anatase TiO2 (I41/amd), substitutional Sn on the Ti site (Sn_Ti), in its lowest form at each charge
functional: DD-r2SCAN
remark: not checked against measurements
(+1/0) CTL above the VBM: 0.78 eV
pressure coefficient of the (+1/0) charge transition level with respect to the valence band edge: -8 meV/GPa
d(EC − ET)/dp, +1/0 level: 6 meV/GPa

an adatom of In on free-standing monolayer 1T-SnS2
functional: dielectric-dependent range-separated hybrid r2SCAN
remark: the defect holds the carrier little better than the perfect sheet does; such values missed their lab check
(+2/+1) CTL above the VBM: 0.23 eV
(+2/+1) CTL below the CBM: 3.36 eV
ε(+2/+1) − E_vac: -7.80 eV

additional nickel atom in the amorphous Al2O3 matrix, mean over cells' lowest sites
functional: DD-PBE0 on r2SCAN geometries
remark: not checked against measurements; a learned potential made the glass; this method may prefer other sites; charge or spin leaves the guest in some cells
(+3/+2) CTL above the VBM: 0.99 eV

Ga_Se in free-standing monolayer 2H-MoSe2
functional: rev-vdW-DF2
remark: such values missed their lab check
(+1/0) CTL above the VBM: 0.51 eV
(+1/0) CTL below the CBM: 0.99 eV
ε(+1/0) − E_vac: -5.03 eV
(0/-1) CTL above the VBM: 0.72 eV
(0/-1) CTL below the CBM: 0.78 eV
ε(0/-1) − E_vac: -4.82 eV

monoclinic ZrO2, substitutional Al on the Zr site (Al_Zr)
functional: HSE
remark: the host's gap may be too narrow; not checked against measurements
(+1/-1) CTL above the VBM: 1.33 eV
(+1/-1) CTL below the CBM: 3.93 eV

Sb on Te's site in free-standing monolayer 2H-MoTe2
functional: rev-vdW-DF2
remark: such values missed their lab check
(+1/0) CTL above the VBM: -0.20 eV
(+1/0) CTL below the CBM: 1.31 eV
ε(+1/0) − E_vac: -5.28 eV
(0/-1) CTL above the VBM: 0.37 eV
(0/-1) CTL below the CBM: 0.74 eV
ε(0/-1) − E_vac: -4.71 eV

additional aluminum atom in the amorphous MgSiO3 matrix, mean over cells' lowest sites
functional: DD-PBE0 on r2SCAN geometries
remark: not checked against measurements; a learned potential made the glass; charge or spin leaves the guest in some cells; an electronic state is unsure
(+1/0) CTL above the VBM: 6.57 eV

zincblende GaAs, substitutional H on the As site (H_As)
functional: G0W0@r2SCAN + r2SCAN relaxation energies
remark: spin-orbit coupling matters here, and is left out; not converged with the cell's size; not checked against measurements
(0/-2) CTL above the VBM: 1.17 eV

YAl3N4 (Cm), P on Al's site, an ordered alloy, on the 2a site with 4 N neighbours at a mean 1.96 Å
functional: r2SCAN with HSE06 band edges
remark: a charge may not be stable; the host's gap may be too narrow
(+2/0) CTL above the VBM: 2.53 eV
(+2/0) CTL below the CBM: 1.18 eV
(0/-2) CTL above the VBM: 3.32 eV
(0/-2) CTL below the CBM: 0.39 eV
(-2/-3) CTL above the VBM: 3.46 eV
(-2/-3) CTL below the CBM: 0.25 eV

wurtzite AlN (P63mc), N on Al's site, net spin 1 μB at charge -1 and 2 μB at charge -2
functional: HISS
remark: this method missed its lab check
(-1/-2) CTL above the VBM: 3.68 eV
(-1/-2) CTL below the CBM: 2.93 eV

GaP, technetium incorporated on the gallium sublattice, total magnetic moment 0 μB for q = 0 and 1 μB for q = -1
functional: DD-r2SCAN
(0/-1) CTL above the VBM: 1.73 eV
(0/-1) CTL below the CBM: 0.63 eV

beta-Ga2O3 (C2/m), C on O's site, on the O site with 3 Ga neighbours at a mean 1.91 Å, net spin 1 μB at charge +3 and 0 μB at charge +2, in a metastable form at charge +2
functional: HISS
remark: it has rearranged away from the named sites; one charge is never the lowest (negative U); this method missed its lab check
(+3/+2) CTL above the VBM: 3.22 eV
(+3/+2) CTL below the CBM: 2.17 eV

zincite (ZnO), substitutional Co on the Zn site (Co_Zn), in its lowest form at each charge
functional: r²SCAN
remark: not checked against measurements
(+1/0) CTL above the VBM: 0.58 eV
pressure coefficient of the (+1/0) charge transition level with respect to the valence band edge: -8 meV/GPa
d(EC − ET)/dp, +1/0 level: 18 meV/GPa

a vacancy of W beside an adatom of H in free-standing monolayer 2H-WSe2
functional: HSE
remark: such values missed their lab check
(+1/0) CTL above the VBM: 0.21 eV
(+1/0) CTL below the CBM: 1.86 eV
ε(+1/0) − E_vac: -5.26 eV
(0/-1) CTL above the VBM: 1.13 eV
(0/-1) CTL below the CBM: 0.95 eV
ε(0/-1) − E_vac: -4.34 eV

monoclinic HfO2 (P21/c), substitutional As on the Hf site (As_Hf), net spin 0 μB at charge -3 and 1 μB at charge -4
functional: r²SCAN
remark: one charge is never the lowest (negative U); the same atoms are lower as another defect; it has rearranged away from the named sites; one charge would lose its carrier to a band; this method missed its lab check
(-3/-4) CTL above the VBM: 4.78 eV
(-3/-4) CTL below the CBM: -0.19 eV

monoclinic InGaZnO4 (P2/m), substitutional Li on the Zn site paired with H in an interstitial position (Li_Zn–H_i), with its cations ordered, net spin 1 μB at charge +1 and 0 μB at charge 0
functional: HSE
(+1/0) CTL above the VBM: 0.17 eV
(+1/0) CTL below the CBM: 2.85 eV

diamond cubic Si, Au on a lattice site paired with C on a lattice site (Au_Si–C_Si), net spin 1 μB at charge 0 and 2 μB at charge -1
functional: HISS
remark: the spin is unsure; this method missed its lab check
(0/-1) CTL above the VBM: 0.73 eV
(0/-1) CTL below the CBM: 0.69 eV

beta-Si3N4 (P63/m), Au in an interstitial position (Au_i), in its lowest form at each charge
functional: HSE
remark: not checked against measurements
(0/-1) CTL above the VBM: 3.47 eV
pressure coefficient of the (0/-1) charge transition level with respect to the valence band edge: -1 meV/GPa
d(EC − ET)/dp, 0/-1 level: 14 meV/GPa

zincblende SiC, substitutional Ni on the Si site (Ni_Si)
functional: r2SCAN with HSE06 band edges
remark: less sure for a partly filled d or f shell; this method missed its lab check
(+2/+1) CTL above the VBM: 0.47 eV
(+2/+1) CTL below the CBM: 1.76 eV
(+1/0) CTL above the VBM: 0.90 eV
(+1/0) CTL below the CBM: 1.33 eV
(0/-1) CTL above the VBM: 1.35 eV
(0/-1) CTL below the CBM: 0.88 eV

α-TeO2, Cu in an interstitial position (Cu_i)
functional: G0W0@r2SCAN + r2SCAN relaxation energies
remark: a lower state may be missing; less sure for a partly filled d or f shell; a charge may not be stable; the carriers may be the host's own; the host's gap may be too narrow; a doubtful quasiparticle; not converged with the cell's size; not checked against measurements
(+3/+2) CTL above the VBM: 0.24 eV

vacancy of S in free-standing monolayer MoSSe (Janus 2H)
functional: r2SCAN+rVV10
remark: such values missed their lab check
(+1/0) CTL above the VBM: -0.13 eV
(+1/0) CTL below the CBM: 1.80 eV
ε(+1/0) − E_vac: -6.01 eV
(0/-1) CTL above the VBM: 1.51 eV
(0/-1) CTL below the CBM: 0.16 eV
ε(0/-1) − E_vac: -4.37 eV

MgO (Fm-3m), N on O's site, in its lowest form at each charge
functional: DD-r2SCAN
remark: not checked against measurements
(0/-1) CTL above the VBM: 3.73 eV
pressure coefficient of the (0/-1) charge transition level with respect to the valence band edge: 11 meV/GPa
d(EC − ET)/dp, 0/-1 level: 53 meV/GPa

sinoite (Si2ON2), substitutional Mn on the Si site (Mn_Si)
functional: r2SCAN with HSE06 band edges
remark: less sure for a partly filled d or f shell; the host's gap may be too narrow; this method missed its lab check
(+1/0) CTL above the VBM: 1.58 eV
(+1/0) CTL below the CBM: 5.04 eV
(0/-1) CTL above the VBM: 2.67 eV
(0/-1) CTL below the CBM: 3.94 eV
(-1/-2) CTL above the VBM: 4.15 eV
(-1/-2) CTL below the CBM: 2.46 eV

alpha-quartz SiO2, substitutional As on the O site (As_O), net spin 1 μB at charge +2 and 0 μB at charge +1, in a metastable form at charge +2
functional: HISS
remark: the spin is unsure; a lower state was found; this method missed its lab check
(+2/+1) CTL above the VBM: 1.65 eV
(+2/+1) CTL below the CBM: 7.32 eV

freestanding 1T-HfSe2 monolayer with one Au adatom
functional: HSE
remark: a charge is only barely stable; such values missed their lab check
(0/-1) CTL above the VBM: 1.30 eV
(0/-1) CTL below the CBM: 0.07 eV
ε(0/-1) − E_vac: -4.84 eV

an adatom of S on free-standing monolayer 1T-HfS2
functional: dielectric-dependent range-separated hybrid r2SCAN
remark: such values missed their lab check
(+2/0) CTL above the VBM: 0.58 eV
(+2/0) CTL below the CBM: 2.47 eV
ε(+2/0) − E_vac: -6.91 eV
(0/-2) CTL above the VBM: 2.52 eV
(0/-2) CTL below the CBM: 0.53 eV
ε(0/-2) − E_vac: -4.97 eV

wurtzite GaN (P63mc), Rh on Ga's site, in its lowest form at each charge
functional: HSE
remark: not checked against measurements
(+1/0) CTL above the VBM: 1.45 eV
pressure coefficient of the (+1/0) charge transition level with respect to the valence band edge: 5 meV/GPa
d(EC − ET)/dp, +1/0 level: 33 meV/GPa

O-for-Sn substitution in a freestanding monolayer of SnO
functional: rev-vdW-DF2
remark: the same atoms are lower as another defect; such values missed their lab check
(+1/0) CTL above the VBM: -0.18 eV
(+1/0) CTL below the CBM: 3.23 eV
ε(+1/0) − E_vac: -5.77 eV
(0/-1) CTL above the VBM: 0.94 eV
(0/-1) CTL below the CBM: 2.11 eV
ε(0/-1) − E_vac: -4.64 eV

cubic CaF2 (Fm-3m), substitutional Zn on the Ca site (Zn_Ca)
functional: DD-RSH-CAM
remark: the host's gap may be too wide
(0/-2) CTL above the VBM: 10.60 eV
(0/-2) CTL below the CBM: 2.74 eV

C_S–V_S complex with the vacancy across the layer in free-standing monolayer 2H-WS2
functional: r2SCAN+rVV10 + spin-orbit coupling
remark: such values missed their lab check
(0/-1) CTL above the VBM: 1.51 eV
(0/-1) CTL below the CBM: 0.20 eV
ε(0/-1) − E_vac: -4.21 eV

an extra Ru atom in amorphous HfO2, mean over cells' lowest sites
functional: DD-PBE0 on r2SCAN geometries
remark: not checked against measurements; a learned potential made the glass
(+4/+3) CTL above the VBM: 2.01 eV
(+3/+2) CTL above the VBM: 2.52 eV
(+2/+1) CTL above the VBM: 3.47 eV
(+1/0) CTL above the VBM: 3.51 eV
(0/-1) CTL above the VBM: 4.80 eV

2H-MoS2 (P63/mmc), substitutional Re on the Mo site (Re_Mo)
functional: r2SCAN+rVV10 with HSE06 band edges
remark: spin-orbit coupling matters here, and is left out; less sure for a partly filled d or f shell
(+1/0) CTL above the VBM: 1.08 eV
(+1/0) CTL below the CBM: 0.40 eV